Q: What does PBEsol give for Si7C4Ge3 (Imm2, no. 44) ((001)-plane biaxial strain: -3%)?
A: The N(E) within ~0.4 eV of E_F is 0.161 states/eV per atom, the E_strained − E_unstrained is 18.92 meV per atom and the mean biaxial stress (tension positive) is -7.642 GPa.